First-principles data

- Pt4Cu5Al(001) slab [P-1], 11.5 Å thin film: hybrid DFT (HSE06) theoretical energy band gap 0.00 eV
- Ir5Pt [Cmmm]: DFT-PBEsol mean atomic volume 14.2 Å3/atom
- ordered Mg0.5Zn0.5Hf0.5Zr0.5(110) slab [P4mm], 8.7 Å thin film: PET-OMat-S (machine-learned potential) surface energy per unit area 1.33 J m⁻²
- Sc2BiO [P4/nmm]: DFT-PBEsol minimum optical phonon frequency ω_min at the Γ point (imaginary modes negative) 52.61 1/cm
- TaMoS2Se2 [P2/m], two-dimensional crystal, 1-layer: DFT (LDA) density of states within about 0.2 eV of the Fermi energy 0.553 states/eV per atom
- silver(II) sulfate [P-1], neutral point defect V(O) (site 4 of 4), supercell of 36 atoms: DFT-PBEsol density of states within about 0.4 eV of the Fermi energy 0.291 states/eV per atom
- Tl2HgBr4 [C2/m]: hybrid DFT (HSE06) mean atomic volume 37.4 Å3/atom
- ordered Mg0.4Cd0.6S0.6Te0.4 [Cm], neutral point defect V(S) (site 1 of 3), supercell of 30 atoms: r2SCAN+SOC theoretical largest E_g near the Fermi energy 0.651 eV, theoretical energy separation between the highest filled and lowest empty states 0.651 eV
- Ag8In(100) slab [I4/mmm], 4.3 Å thin film: hybrid DFT (HSE06) (remark: doubtful: it includes the strain energy of another functional's geometry) surface energy per unit area 0.90 J m⁻²
- InGa2Te3, neutral point defect Ga(Te) (site 6 of 6) in a sheet, supercell of 36 atoms: DFT-PBEsol distance between the outermost atomic planes 5.707 Å, mean radial displacement of the defect's first coordination shell (positive outward) -0.308 Å, maximum host-atom displacement 0.539 Å
- Hf6MoAl [I4/mmm]: DFT-PBEsol mean atomic volume 19.7 Å3/atom
- Cu17In2 [R-3m], Ni substituting for Cu (14-fold site), 1 in 34: r2SCAN+rVV10 (remark: doubtful: it includes the strain energy of another functional's geometry) substitution energy E_sub 0.07 eV
- ordered ZnS0.125Se0.875 [P3m1], neutral point defect V(Zn) (site 1 of 8), supercell of 48 atoms: r2SCAN+D3(BJ)-ATM (remark: doubtful: the moment doesn't fit the electron count, so bands are partly filled on this k-mesh) total magnetization of the cell 0.717 μB, highest spin moment of any atom 0.097 μB
- Ca6Pd2Ge [P31m]: hybrid DFT (HSE06) density of states within about 0.4 eV of the Fermi energy 0.463 states/eV per atom
- ordered GaSb0.25P0.75 [P63mc]: hybrid DFT (HSE06) calculated density 4.608 g/cc, mean NN distance 2.404 Å, cell length a 7.929 Å, cell length c 6.532 Å, P–neighbour distance averaged over the 4 closest atoms 2.386 Å, Sb–neighbour distance averaged over the 4 closest atoms 2.594 Å
- ordered Mg0.5Cd0.25Zn0.25Te [Cm]: DFT (r2SCAN) electron band mass 0.18 mₑ